tetragonal Ti<sub>5</sub>Ni<sub>3</sub> (#123), (110) slab, 10.5 Å thin film / HISS / calculated bandgap: 0.00 eV
monoclinic Ba<sub>8</sub>Au<sub>2</sub>P (#12), (100) slab, 13.2 Å thin film / r²SCAN / calculated bandgap: 0.00 eV
La3Ag2 (Fmmm) / r²SCAN / calculated bandgap: 0.00 eV
HfNb3C2N2 (Cm), (010) surface, 4.6 Å film / HISS / calculated bandgap: 0.00 eV
MoMnFeAl (F-43m), (110) surface, 8.2 Å film / PBEsol / calculated bandgap: 0.00 eV
cubic CoPtZn<sub>2</sub> (#225), (110) slab, 4.2 Å thin film / HSE03 / calculated bandgap: 0.00 eV
monoclinic Sc<sub>2</sub>Cr<sub>2</sub>CSi<sub>2</sub> (#12), (100) slab, 4.2 Å thin film / HSE12s / calculated bandgap: 0.00 eV
monoclinic Cu<sub>2</sub>C<sub>2</sub>N<sub>2</sub>TeS (#6) / HSE06 / calculated bandgap: 2.68 eV
Ru3Co2Ni2 (Cm), (010) surface, 3.9 Å film / HSE06 / calculated bandgap: 0.00 eV
trigonal CaAu<sub>2</sub>AgZn<sub>2</sub> (#164), (11-20) slab, 8.9 Å thin film / HSE12s / calculated bandgap: 0.00 eV
monoclinic AuAsO<sub>3</sub> (#12), (100) slab, 7.3 Å thin film / PBEsol / calculated bandgap: 0.00 eV
triclinic Ba<sub>2</sub>Ag<sub>2</sub>HfS<sub>5</sub> (#2) / HSE06 / calculated bandgap: 1.10 eV
tetragonal V<sub>2</sub>CoPd (#123), (110) slab, 7.4 Å thin film / HSE12s / calculated bandgap: 0.00 eV
trigonal Be<sub>3</sub>ZnCd<sub>2</sub>Se<sub>3</sub>Te<sub>3</sub> (#157), (10-10) slab, 18.3 Å thin film / revTPSS / calculated bandgap: 1.80 eV
orthorhombic Fe<sub>3</sub>N<sub>2</sub> (#62), (100) slab, 11.4 Å thin film / HISS / calculated bandgap: 0.00 eV
rhombohedral SrZrPI (#160) / HSE12 / calculated bandgap: 0.00 eV